DFT results

According to PBE+D3(BJ), Pt1 Se4 Ta1 (P2/m) has an atomic volume of 22 Å³ per atom.
At the r²SCAN+D4 level, Cd1 Hg4 Te5 (I-4m2) shows an atomic volume of 35 Å³ per atom.
According to PET-MAD-S 1.6 (machine-learned potential), Ba1 Cl2 F2 Pb1 (R-3m) has a lowest zone-centre optic mode frequency (negative when imaginary) of -106.8 cm^-1.
According to rSCAN, O6 Sr2 Ti1 Zr1 (Pmm2) (remark: doubtful) has a hole effective mass (harmonic mean over directions) of 1.374 mₑ.